First-principles data

DFT (PBEsol) predicts that Cs2NaYbCl6 [Fm-3m] (-1.2% biaxial strain in the (001) plane) (remark: 4f levels left out) has a theoretical smallest direct gap of 5.305 eV.
DFT (LDA) gives Ca2TiO4 [I4/mmm] a theoretical smallest direct gap of 2.185 eV.
HSE12s predicts that wurtzite-stannite Ag2HgGeS4 has a theoretical smallest direct gap of 1.479 eV and a 50th-percentile optical transition energy of 6.227 eV.
HSE06+D3 gives trigonal In4Ga2Te3Se3 [P3m1, trigonal] (at 2 GPa) a theoretical smallest direct gap of 0.957 eV.
HSE06+D3(BJ) gives triclinic C16H12N8Se2 [P-1, triclinic] (remark: doubtful: the cell isn't fully relaxed) a theoretical smallest direct gap of 2.846 eV.
hybrid DFT (HSE06) gives rhombohedral Cs2InBiI6 [R-3, rhombohedral] a theoretical smallest direct gap of 1.335 eV.
DFT (PBEsol) gives Y2Ag2ZrTiS8 [C2/m] (remark: doubtful: the gap is so narrow that the bands may be crossed or inverted) a theoretical smallest direct gap of 0.109 eV.
DSH gives C2H8N2 [P21/c] (at 3 GPa) a theoretical smallest direct gap of 8.200 eV.
hybrid DFT (HSE06) predicts that trigonal Pb3SrTa2Se9 [P-3m1, trigonal] has a theoretical smallest direct gap of 0.821 eV.
optB88-vdW predicts that orthorhombic SiCl2F3I [Cmce, orthorhombic] (at 2 GPa) has a theoretical smallest direct gap of 2.349 eV.
r²SCAN0 predicts that CH7N7O4 [Pc] (+3.6% biaxial strain in the (001) plane, other dimensions held) has a theoretical smallest direct gap of 5.123 eV.
DFT (r2SCAN) predicts that monoclinic Ag2GeO3 [Cc, monoclinic] has a theoretical smallest direct gap of 0.943 eV.
OFR2 predicts that tetragonal Rb5CuO2Te [P4/mmm, tetragonal] has a theoretical smallest direct gap of 0.927 eV.
HSE06+D3 predicts that C10H10F6BrN2P [C2/m] has a theoretical smallest direct gap of 5.401 eV.
HSE06+D3(BJ) predicts that rhombohedral C4Cl3CoO4Ge [R3, rhombohedral] (at 1.5 GPa) has a theoretical smallest direct gap of 4.661 eV.
r²SCAN0 predicts that chalcopyrite CuGaSe2 [I-42d, tetragonal] (+2.4% shear strain between [110] and [001]) has a theoretical smallest direct gap of 2.202 eV. In experiments on unstrained CuGaSe2 (chalcopyrite, I-42d), the band gap is 1.63 eV (298 K).
hybrid DFT (HSE06) gives monoclinic Sr2Cu2ZrSe5 [C2/m, monoclinic] (+1.5% uniaxial strain along [010]) a theoretical smallest direct gap of 0.927 eV.
hybrid DFT (HSE06) predicts that rhombohedral Al3BP4 [R3m, rhombohedral] has a theoretical smallest direct gap of 2.007 eV and a harmonic mean of the directional hole effective masses of 0.348 m_e.
LDA+U predicts that tetragonal Ca4Sn3O10 [I4/mmm, tetragonal] has a theoretical smallest direct gap of 2.331 eV.
hybrid DFT (HSE06) gives HP-Bi2O3 a theoretical smallest direct gap of 2.605 eV. In experiments on Bi2O3 (β, tetragonal, P-421c), the band gap is 2.58 eV.
r²SCAN0 predicts that hexagonal SrLiAs [P63/mmc, hexagonal] has a theoretical smallest direct gap of 2.889 eV.
DFT (r2SCAN) gives monoclinic Cd4GeSiO8 [P2/m, monoclinic] a theoretical smallest direct gap of 1.380 eV.
hybrid DFT (HSE06) gives orthorhombic HfZr2SiO8 [Pmmn, orthorhombic] a theoretical smallest direct gap of 4.192 eV and a 50th-percentile optical transition energy of 10.73 eV.
DFT (LDA) predicts that tetragonal Cs2TaOCl5 [I4mm, tetragonal] has a theoretical smallest direct gap of 2.473 eV.